Computed values

At the optB86b-vdW level, the Ti2HfCN2 (0 1 0) surface [Imm2] (8.7 Å thin film) shows a work function of 3.2 eV.

At the PET-MAD-S 1.6+D3(BJ) (machine-learned potential) level, the (11-20) surface of In5P3As2 [R3m] (8.4 Å film) shows a surface energy per unit area of 0.8 J m-2.

According to r2SCAN+rVV10, a substitutional vanadium impurity at the chromium site in HfZrCrN3 [P3m1] (1 of 6 replaced) has a DOS near E_F (about ±0.4 eV) of 0.247 states/eV per atom, a spin polarization around the Fermi energy of -6.13 %, a total spin moment per cell of 0.120 μ_B and a maximum local spin moment of 2.223 μ_B.

At the PBE level, the (11-20) surface of Cd2ZnSTe2 [P3m1] (8.6 Å film) shows an ionization energy of 5.3 eV.